transition-state theory on optB88-vdW//r²SCAN+rVV10 predicts that the reaction RuCp2 → C10H9Ru* + H* (by C-H scission, on the surface's metal atoms; RuCp2 = bis(cyclopentadienyl)ruthenium) at a full inhibitor layer of butylphosphonic acid (bound by BuPO3H2 → PC4H10O3* + ½ H2; 5.6 per nm²), less one molecule per cell, on bare TiN(100) surface (1.78 nm² surface unit cell, gas-phase pressure of 10 Pa) (remark: not checked against measurements; from a constrained structure, not a true saddle; with estimated vibrations) has a common logarithm of the forward reaction rate coefficient (per second, from the adsorbed state) at 250 °C of -38.2. r2SCAN meta-GGA gives L21 Rh2CuSn (remark: not checked against measurements) a squared Drude plasma energy of 26.0 eV². optB88-vdW//rev-vdW-DF2 predicts that NiCl2(a) → NiCl(a) + Cl(a) on NiSi(111)-Ni/Si (remark: the same calculation in rev-vdW-DF2 missed its lab check; it probably has a faster way to split) has a forward activation barrier from the adsorbed reactant of 0.21 eV and an E_TS relative to the gas-phase reactant of -3.82 eV. r2SCAN meta-GGA gives Mo (Im-3m) ((111) biaxial tension, equal in-plane strains, zero out-of-plane normal stress) (remark: past the first instability in r2SCAN) a min. phonon freq. (6% biaxial strain, small-supercell q-points, excl. Γ acoustic modes, imaginary if < 0) of -0.83 THz, a min. phonon freq. (10% biaxial strain, small-supercell q-points, excl. Γ acoustic modes, imaginary if < 0) of -3.24 THz and a min. phonon freq. (16% biaxial strain, small-supercell q-points, excl. Γ acoustic modes, imaginary if < 0) of -4.25 THz. r²SCAN-D4/SMD//B3LYP-D4 gives the aqueous Ga(OH)2(H2O)-PH2 + HBr reaction (Ga–P cleavage, GaP cluster model) (3 additional explicit water molecules, 1 M preassociated etchant, incoming ligand binds to the metal first) (remark: this method missed its lab check; the change with temperature is unreliable; the metal has fewer neighbors than in many solids, so may react far more easily than its film; the metal may hold too few waters; ωB97M-V's barriers on metals are below measured ones) a log10 of the Eyring rate constant per bond (s⁻¹) at 80 °C and 1 M preassociated etchant of 4.5. r2SCAN meta-GGA predicts that LuSi (Cmcm) (remark: not checked against measurements) has a Sharvin conductance per unit area through the (111) plane of 0.572 ×10¹⁵ S/m² and a ⟨G/A⟩ in the ballistic limit, averaged over all plane normals of 0.469 ×10¹⁵ S/m². GGA-PBEsol predicts that rutile TiO2 with 2 Al for Ti and 1 O vacancy in 16 formula units (lowest arrangement found, (110) film strained 50% of the way to the lattice of MoO2, space group Cm, the ideal rutile cell's axes a ≤ b, single domain at 0 K and fixed strain) (remark: the same calculation in r2SCAN+rVV10 missed its lab check; the rutile cell can't hold a distortion that may lower it; for one orientation of the dopants; the cell is polar, so this may be a frozen ferroelectric's response; undoped rutile TiO2 comes out much too soft) has a lowest principal static k-value of 73.2, an intermediate principal static relative permittivity of 164 and a highest principal value of the static permittivity tensor of 196. r2SCAN meta-GGA gives polar orthorhombic (Pca21) Hf0.5Zr0.5O2 ((101) film at -3% biaxial strain, one quasi-random Hf16Zr16O64 cell, single domain, axis 1 the long one and 3 along the polarization as counted from fluorite) (remark: not checked against measurements) an effective thin-film piezoelectric coefficient d33,f (substrate-clamped, along the surface normal) of -8.29 pm/V. r²SCAN ΔSCF on r²SCAN+rVV10 geometries predicts that a C atom (bonded to 3 F and C; C-F 1.33 to 1.38 Å, C-C 1.51 Å) of intact adsorbed hexafluoroacetylacetone (enol) on amorphous HfO2 with 6.7 OH groups/nm² (adsorbed at a surface density of 0.84 × 10¹⁴ per cm²) (remark: not checked against measurements; one small patch, and a learned potential made the glass; at best metastable, as a reacted form is lower; a bond of the surface opens) has an initial-state part of the C 1s shift (relative to C bonded to 3 F and C in gaseous Hhfac, 1.32, 1.34, 1.35 and 1.54 Å from its heavy neighbours) of -0.08 eV. ωB97M-V//ωB97X-D3(BJ) gives gaseous LaCl3 (name: lanthanum trichloride) a change in cation energy upon geometry optimization from the neutral structure of -1.19 eV and a ΔE for anion relaxation from the neutral equilibrium structure of -0.10 eV. PBEsol ΔSCF on r²SCAN geometries predicts that a F–vacancy defect pair (F(O)–V(Zr)) in HfZrO4 (Pc) (polar orthorhombic phase, Hf and Zr in alternate (001) planes, charge -3, on the O site with 2 Zr at 2.04 to 2.16 Å and 1 Hf at 2.13 Å, atom: O with 2 Hf at 2.06 to 2.08 Å and 1 Zr at 2.12 Å, 2.3 Å from the defect) (remark: such values missed their lab check) has an O 1s core-level shift relative to the same site in the perfect crystal of -1.19 eV and an O 1s core-level binding energy shift relative to the average over O sites in the perfect crystal of -0.96 eV. LAK + Boltzmann transport with a constant mean free path predicts that LiZrSe2 (P-3m1) (r2SCAN structure) (remark: the same calculation in r2SCAN missed its lab check; the lattice has imaginary phonons at 295 K in one or more functionals; so anisotropic that a polycrystal's value can lie far from the mean) has a weak-field ordinary Hall coefficient at 295 K with the magnetic field along the a axis of -2.18 ×10⁻¹⁰ m³/C, a low-field ordinary Hall coeff. (295 K, B ∥ c, n-type negative) of -3.92 ×10⁻¹⁰ m³/C and an ordinary Hall coefficient R_0 in the weak-field limit at 295 K, averaged over directions (negative for electron-like carriers) of -2.76 ×10⁻¹⁰ m³/C. r²SCAN+rVV10 gives magnesium-doped wurtzite ZnO (16.7% of cation sites) (film orientation (0001), +2% biaxial strain, Zn40Mg8O48 simulation cell, one quasi-random structure) an average Bader charge per Zn atom of 1.28 e, an average Bader charge per Mg atom of 1.74 e and an average Bader charge per O atom of -1.36 e. rev-vdW-DF2//r²SCAN+rVV10 predicts that the reaction Li* + F* + Zn(C2H5)2(g) → Li(C2H5)* + ZnF(C2H5)(g) at a top Li atom (originally bonded to 5 F) on LiF(100) surface (surface area of 1.18 nm² per cell) (remark: not checked against measurements) has a reaction energy of ligand uptake of 2.52 eV. ωB97X-D3(BJ) gives gaseous TiCl3Br⁺ (doublet, cation of: bromotrichlorotitanium) a zero-point energy E_ZP of 0.144 eV, an ω_min (harmonic) of 71 cm-1 and a highest harmonic vibrational frequency of 590 cm-1. harmonic transition-state theory on rev-vdW-DF2 predicts that the reaction Ru(C2H4)Cp(CO)2* → RuCp(CO)2* + C2H4* on Ru(10-11) (remark: this method missed its lab check on barriers; DFT didn't follow the whole path) has a log10 of the reverse rate constant in s⁻¹ at 300 °C, per site at unit coverages of 7.9. optB88-vdW//rev-vdW-DF2 gives CHNH(ads) → CH(ads) + NH(ads) on Pt(111) (remark: not checked against measurements) a ΔE_r (each adsorbed species calculated separately) of -0.24 eV. DD-PBE0 on r²SCAN geometries gives interstitial Al in amorphous SiOCN containing 11% H (charge state +1, averaged over cells) (remark: not checked against measurements; the glass is a bond-switching model) a barrier to diffuse 10 Å from its lowest-energy site of 3.27 eV. r²SCAN+rVV10 predicts that one Ru atom on unsupported monolayer h-BN with a four-atom pore (one N and its three neighbours missing) (where the adatom comes to rest) (remark: this method missed its lab check) has an atom-to-midplane distance of the sheet of 0.00 angstrom. transition-state theory on r²SCAN+rVV10 predicts that tetrakis(dimethylamido)molybdenum adsorbed on a full inhibitor layer of acetylacetone (enol) (bound by Hacac → C5H7O2* + ½ H2; 2.7 per nm²) on clean W(110) (A = 1.48 nm² per cell) (remark: not checked against measurements; with estimated vibrations) has an E_a(molecular desorption, 250 °C) in the Arrhenius rate law of 0.62 eV, a lg(A/s⁻¹) for desorption of the undissociated molecule, T = 250 °C of 18.6, a base-10 logarithm of the rate constant for desorption of the intact molecule in s⁻¹ at 150 °C of 11.2 and a base-10 logarithm of the rate constant for desorption of the intact molecule in s⁻¹ at 250 °C of 12.7. r2SCAN meta-GGA gives a Te substitutional on O (Te(O)) in monoclinic Ga2O3 (O site surrounded by 3 Ga atoms averaging 1.91 Å away, m_tot(q = +5) = 1 μB, m_tot(q = +4) = 0 μB) (remark: it has rearranged away from the named sites; one charge is never the lowest (negative U); the same atoms are lower as another defect; an unsure charge correction) a ΔQ in the one-dimensional configuration coordinate diagram (+5/+4) of 4.14 amu^½ Å and a largest atom displacement on changing charge state, +5/+4 of 0.28 angstrom. r²SCAN + Boltzmann transport gives Al-terminated C15 Al2La(100) with a flat, clean surface ((1×1) surface cell) (remark: this method missed its lab check on pure metals) a drift-momentum loss fraction 1 − p on electron scattering (specular = 0) of 0.414, a resistivity increase due to surface scattering times film thickness, per surface, for thick films, averaged over the direction of current flow of 12.95 μΩ cm nm, a thick-film resistivity increase times thickness per surface for current along the lower-resistivity of two perpendicular in-plane axes of 12.56 μΩ cm nm, a surface-scattering resistivity contribution times thickness, per surface of a thick film, with current along the more resistive of two perpendicular in-plane directions of 13.34 μΩ cm nm, a diffuse scattering fraction 1 - p before relaxation (0 for specular scattering) of 0.327 and a surface-scattering contribution to the resistivity–thickness product per surface, thick-film limit, for fully diffuse scattering (p = 0) of 31.26 μΩ cm nm. r2SCAN meta-GGA predicts that an O atom (bonded to 2 In and 1 Ga; 3.41 Å from the defect) at interstitial H (charge -1; as a hydroxyl; nearest metals In at 2.6 Å, In at 2.8 Å, In at 2.9 Å, Ga at 3.0 Å and In at 3.1 Å) in amorphous oxide with a metal composition of In:Ga:Zn = 2:2:1 (remark: not checked against measurements; a learned potential made the glass; the structure isn't a minimum in HSE06; metals trap two of the electrons, and in HSE06 such forms are almost never as stable as charge +1; includes a lasting rearrangement of the glass; without the cell's charged background, about 0.2 eV higher per unit of positive charge; with the core hole its sign may differ) has an O 1s BE shift (initial state only) vs. mean O BE of the defect-free film of 0.08 eV and an O 1s binding energy shift without final-state effects, relative to the same atom in the absence of the defect of 0.36 eV. r²SCAN+rVV10 gives the removal of one surface atom as Al(g) on initially bare Al(110), after adsorbing 8.9 S per nm² (0.90 nm² cell) (remark: not checked against measurements; a rebuilt layer, which a real surface needn't reach; an upper bound) an energy cost of removal at the easiest site found, with any ligands abstracted from the surface of 3.58 eV.